First-principles data

Within r2SCAN meta-GGA, CsCdClBr2 (space group P21/m) is found to have a ⟨dNN⟩ (Cs site, 8-fold coordination) of 3.663 Å.
Within r2SCAN meta-GGA, CsRb5C2O6F2 (space group No. 6) is found to have a ⟨dNN⟩ (Cs site, 8-fold coordination) of 3.074 Å.